Calculated properties

| Compound | Method | Remark | Result |
|---|---|---|---|
| MoSi2-type TaNi2(001)/tetragonal ThOTe(001) junction | r²SCAN+rVV10 | this method failed a lab check: work of separation | W_sep 1.36 J/m^2 |
| RuAl(110) on Mo2N(001) (anti-anatase structure) | r²SCAN+rVV10 | this method failed its lab check | W_sep 3.78 J/m^2; interfacial work of adhesion (bounded above by 2γ of the metal) 3.78 J/m^2; wetting angle 67 ° |
| In0.3125Al0.375Ga0.3125As/In0.0625Ga0.9375As0.8125P0.1875 on GaAs(001) | HSE06 + spin-orbit coupling | - | conduction-band offset (In0.0625Ga0.9375As0.8125P0.1875 minus In0.3125Al0.375Ga0.3125As) -0.025 eV; valence-band offset (In0.3125Al0.375Ga0.3125As minus In0.0625Ga0.9375As0.8125P0.1875) -0.029 eV; theoretical E_g(In0.3125Al0.375Ga0.3125As) 1.446 eV; theoretical E_g(In0.0625Ga0.9375As0.8125P0.1875) 1.393 eV |
| 2D heterostructure PtTe2/ZrNI | r²SCAN+rVV10 with HSE06 band edges | this method failed a lab check: barrier for holes | valence-band offset (ZrNI minus PtTe2) -0.880 eV |